Task: estimate the r2SCAN+rVV10 result for AgZn₃InS₅ (space group No. 1).
Answer: E_form of the lowest-energy stoichiometric antisite pair 0.11 eV

Task: estimate the r2SCAN result for ZnHfN2 (space group P3m1).
Answer: E_form of the lowest-energy stoichiometric antisite pair 1.24 eV

Q: What does r2SCAN give for Fe₅Co₄ (space group No. 139)?
A: The E_form of the lowest-energy stoichiometric antisite pair is 0.09 eV.

Q: What does r2SCAN give for Ca3MgTe4 (space group Cmmm)?
A: The E_form of the lowest-energy stoichiometric antisite pair is -0.07 eV.

Q: What does r2SCAN give for Cu₂CdSnSeS₃ (space group No. 8) (elements: metals)?
A: The E_form of the lowest-energy stoichiometric antisite pair is 0.24 eV.

Q: What does r2SCAN give for Hf3AuN (space group Pm-3m)?
A: The E_form of the lowest-energy stoichiometric antisite pair is 2.90 eV.

Task: estimate the r2SCAN+rVV10 result for Mg₂CdTe₃ (space group No. 9).
Answer: E_form of the lowest-energy stoichiometric antisite pair 0.00 eV

Task: estimate the r2SCAN result for L10 FeAu.
Answer: E_form of the lowest-energy stoichiometric antisite pair 0.09 eV

Q: What does r2SCAN give for Fe3Co (space group P4/mmm)?
A: The E_form of the lowest-energy stoichiometric antisite pair is 0.00 eV.

Task: estimate the r2SCAN result for B2 GdZn.
Answer: E_form of the lowest-energy stoichiometric antisite pair 2.08 eV

Task: estimate the r2SCAN+rVV10 result for Y₅CuTe₄ (space group No. 87).
Answer: E_form of the lowest-energy stoichiometric antisite pair -0.27 eV

Q: What does r2SCAN+rVV10 give for chalcopyrite AgAlSe2 (space group I-42d)?
A: The E_form of the lowest-energy stoichiometric antisite pair is 1.83 eV.

Task: estimate the r2SCAN result for KGe₃As₃ (space group No. 62).
Answer: E_form of the lowest-energy stoichiometric antisite pair 0.35 eV

Q: What does r2SCAN give for MnFeB (space group No. 46)?
A: The E_form of the lowest-energy stoichiometric antisite pair is 0.00 eV.

Q: What does r2SCAN give for LaAg₃S₃ (space group No. 148)?
A: The E_form of the lowest-energy stoichiometric antisite pair is 1.54 eV.

Task: estimate the r2SCAN result for Fe6Ga2B (space group P4/mmm) (elements: metals).
Answer: E_form of the lowest-energy stoichiometric antisite pair 0.41 eV